Calculated properties

Q: What does DFT-r2SCAN give for a Ga atom (bonded to 4 O at 1.82 to 1.87 Å) (the lower in coupling of 2 such) in a-InGaZnO (In:Ga:Zn = 2:2:1) (pristine, quenched model 8) (remark: such values missed their lab check; a learned potential made the glass)?
A: The nuclear quadrupole coupling constant C_Q of ⁷¹Ga is 17.2 MHz and the quadrupolar asymmetry is 0.08.

Q: What does rev-vdW-DF2 give for CO adsorbed on Ir(111) precovered with 3.9 CH per nm² (1.03 nm² cell)?
A: The minimum adsorbate–surface C–Ir distance is 1.84 Å and the d_C–O of the adsorbed species is 1.16 Å.

Q: What does HSE06 (partly with r2SCAN force constants) + T-matrix and Boltzmann transport give for the point defect $\mathrm{Sb_{As}}$ in zinc-blende indium monoarsenide in F-43m, #216 (N$_{defect}$ = 1E+20 cm-3, zero defect charge) (remark: the same calculation in r2SCAN missed its lab check)?
A: The lattice thermal conductivity κ$_{L}$ at 300 K for a boundary mean free path of 20 nm is 3.24 W/m·K, the lattice thermal conductivity κ$_{L}$ at 300 K for a boundary mean free path of 100 nm is 7.14 W/m·K and the lattice thermal conductivity κ$_{L}$ at 300 K for a boundary mean free path of 1000 nm is 14.7 W/m·K.

Q: What does r2SCAN+rVV10 give for a free-standing Hf$_{0.5}$Zr$_{0.5}$O$_{2}$ slab (parent phase: monoclinic P21/c, orientation: (011), cation layers: 8) (alternating Hf/Zr layers, 2 substitution(s) of 2 F for one O per 38 Å² cell on each side) (remark: not checked against measurements; the k-mesh can miss a band edge)?
A: The EA (bulk band edge, mean of both faces) is 5.38 eV.